Simulation summary

With HSE06, we obtain for CuCoSr₂ in R3m, No. 160 (remark: doubtful) a formation energy of 0.1 eV/atom.